Computed values

Q: What does DFT (r2SCAN) give for an In atom (bonded to 6 O; 3.88 Å from the defect) at an O vacancy holding two H (charge +2; as one H on metal and a hydroxyl; the missing O was bonded to 2 In and 1 Zn; nearest metals In at 2.1 Å, Zn at 2.1 Å, In at 2.2 Å, Ga at 2.9 Å and Zn at 3.4 Å) in a-InGaZnO₄ (cooling rate 3 K/ps) (remark: not checked against measurements; a learned potential made the glass; without the cell's charged background, about 0.2 eV higher per unit of positive charge; with the core hole its sign may differ)?
A: The initial-state chemical shift of the In 1s binding energy from its mean in the defect-free film is -0.03 eV and the change in the atom's initial-state In 1s binding energy on introducing the defect is 0.09 eV.